DFT results

Q: What does r2SCAN+rVV10 give for a single Na atom adsorbed on clean InAs(110)?
A: The d_min(adatom–As) at the saddle point of the lowest-energy hopping path is 2.91 Å, the adatom height at the transition state of the easiest hop, relative to the clean surface's outermost atom is 0.57 Å, the Bader charge at the saddle point of the lowest-barrier hop is 0.86 e and the absolute Hirshfeld spin moment of the adatom at the saddle point of the easiest hop is 0.04 μ_B.